Simulation summary

Task: estimate the r²SCAN+U result for RaSrMnWO6 [F-43m].
Answer: nearest neighbours (W–O) 1.93 Å, nearest neighbours (Mn–O) 2.18 Å, nearest neighbours (Ra–O) 2.90 Å and nearest neighbours (Sr–O) 2.90 Å